Calculated properties

C16H10N4O4 [P-1] by r2SCAN+rVV10 → n(C 2p) per atom summed over filled states 2.6, VBM-referenced center of mass of the occupied C 2p partial DOS -4.69 eV, n(H 1s) per atom summed over filled states 0.7, VBM-referenced center of mass of the occupied H 1s partial DOS -4.96 eV, n(O 2p) per atom summed over filled states 4.4, VBM-referenced center of mass of the occupied O 2p partial DOS -3.12 eV
IrSI [Pmmn] by r2SCAN+rVV10 → I quadrupolar coupling constant C$_{Q}$ (absolute value) 957 MHz, position of the highest-frequency peak in the iodine NQR spectrum 287 MHz
Li5SbO4 [P21/m] by r2SCAN → formation enthalpy -1.87 eV per atom
C$_{15}$H$_{14}$O$_{3}$ [Pc] by r2SCAN+rVV10 shifted to the HSE06 gap → n$_{∞}$ 1.94, high-frequency dielectric constant 3.77, index of refraction at 589 nm 2.11, zero-frequency electronic birefringence Δn(0) 0.698, birefringence (λ = 589 nm) 0.964, Abbe value 5.3